Simulation summary

r²SCAN gives monoclinic GdTaO4 (P2/c, No. 13) a maximum site-projected spin moment of 6.751 μB.

HSE06 predicts that a (0 1 0)-oriented surface of double perovskite La2NiPtO6 (5.7 Å thick film) has a maximum site-projected spin moment of 0.872 μB.

r²SCAN predicts that a (10-10)-oriented surface of trigonal KFeMo2O8 (P-3m1, No. 164) (4.9 Å thick film) has a maximum site-projected spin moment of 2.739 μB.

PBEsol gives monoclinic NaTl3Cu4Te2O12 (C2/m, No. 12) (remark: not the ground state) a maximum site-projected spin moment of 0.579 μB.